DFT results

| compound | system | functional | mean distance from Si to 4 O neighbours (for the defect's Si) [Å] |
|---|---|---|---|
| monoclinic Ga2O3 | Zn_Ga-Si_Ga pair, defect charge +1, Ga site with CN = 4, C1 point symmetry | RPBE at r²SCAN's lattice | 1.657 |